formula	symmetry	functional	E − E(Pmmn) [meV per atom]
tantala (Ta2O5)	Cmmm	WC	0.18
cobalt monosilicide (CoSi)	Pnma	MACE-MPA-0 (machine-learned potential)	-100.7